Calculated properties

transition-state theory on HSE06-D3(BJ)//r2SCAN+rVV10 run on amorphous SiO2 with 4.1 OH per nm², reaction O-H* + MoCl5 → O-MoCl4* + HCl at a full inhibitor layer of tris(dimethylamino)(methyl)silane (bound by SiMe(NMe2)3 + H* → SiC5H15N2* + C2H7N; 1.4 per nm²), 1.45 nm² cell, gas at 10 Pa (remark: not checked against measurements; from a constrained structure, not a true saddle; its electronic state is in doubt; one patch of a glass that a learned potential made; the adsorbed precursor is ionized, so this holds only at about one per cell; the slab has a lower form; with estimated vibrations) finished: log10 of the net rate per site in s⁻¹ at 250 °C, ignoring competing reactions = 0.3, log10 of the net rate per site in s⁻¹ at 400 °C, ignoring competing reactions = 0.1, log10 of the net rate per site in s⁻¹ at 550 °C, ignoring competing reactions = 0.0